DFT results

- dissociation of adsorbed HCOOH into adsorbed COOH and H on F-precovered Mo(110) (7.1 F atoms per nm²), surface cell area 1.12 nm²: RPBE//rev-vdW-DF2 (remark: the barrier may be too high, as the path starts above the reactants' lowest state; the layer rearranges into a higher form than its reference, and a lower one may exist) reverse activation barrier from the separately adsorbed products 0.84 eV, energy of the transition state less that on the clean surface, both relative to the gas 0.79 eV